Computed values

1. MoW₇ (C2/m, #12), Ta substituting for W (site 3 of 4), 1 in 21: MACE-MPA-0 (machine-learned potential) energy of substitution -0.57 eV
2. Zr3SiO8 (Cmmm), Nb substituting for Zr (site 2 of 2), 1 in 6: PET-OMat-S (machine-learned potential) energy of substitution 2.87 eV